DFT results

hybrid DFT (HSE06) gives a La–Y defect pair (La_{Hf}–Y_{Hf}) in hafnium oxide (HfO2) (Pca21, No. 29) (charge -1, spin 1/2, about C1 symmetry, nucleus: Hf with 7 O at 2.04 to 2.25 Å, 4.07 Å from the atom with the most spin) (remark: this charge is never the stable one; the electron may be partly the host's own) a Voronoi spin population of the atom of 0.008 electrons, a p-projected spin magnetization within the atom's PAW sphere of 0.002 electrons and an integrated d spin density inside the atomic PAW sphere of 0.004 electrons.